First-principles data

Compound & Symmetry & Functional & K0 [GPa] \\
\hline
lanthanum gallium germanide LaGaGe & P3m1, no. 156 & DFT-r2SCAN & 70 \\
Ba3SrB24 & P4/mmm & DFT-r2SCAN & 151 \\
inverse spinel nickel gallate & Imma, no. 74 & r²SCAN+U & 212 \\
ytterbium nickel silicide Yb₃Ni₆Si₂ & Im3̄m, no. 229 & DFT-r2SCAN & 113 \\
intermetallic HfPtAl & P6̄2m, no. 189 & DFT-r2SCAN & 175 \\
Ca3Al2Ge3O12 & Ia-3d & DFT-r2SCAN & 155 \\
iron nickel silicide Fe₃Ni₃Si₂ & Pmmm, no. 47 & DFT-r2SCAN & 201 \\
intermetallic CaPt₃Cu₂ & P6/mmm, no. 191 & DFT-r2SCAN & 157 \\
intermetallic La₃Ga₂Al₉ & Immm, no. 71 & DFT-r2SCAN & 71 \\
strontium magnesium gallium silicide SrMg₂GaSi & I4mm, no. 107 & DFT-r2SCAN & 51 \\
strontium indium bismuth phosphide Sr₂In₂Bi₂P & C2/m, no. 12 & r²SCAN+rVV10 & 38 \\
C12H17NOZn & P-1 & r²SCAN+rVV10 & 11 \\
copper cadmium chromium selenide CuCdCr₄Se₈ & F4̄3m, no. 216 & DFT-r2SCAN & 75 \\
strontium iron ruthenium arsenide SrFeRuAs₂ & I4̄m2, no. 119 & DFT-r2SCAN & 78 \\
intermetallic SrCuGa₂ & R3̄m, no. 166 & DFT-r2SCAN & 58 \\
HfZr3Co8 & R3m & DFT-r2SCAN & 170 \\